DFT results

clean GaAs (110), reaction AsH3(g) → AsH2* + H* (dissociative adsorption; AsH2 goes to the Al atom and H to the As atom) at two bonded surface atoms (bare Al and bare As), lateral cell area of 1.35 nm² | r²SCAN+rVV10 | As-Al bond length of the newly formed bond in the product 2.45 Å | H-As bond length of the newly formed bond in the product 1.56 Å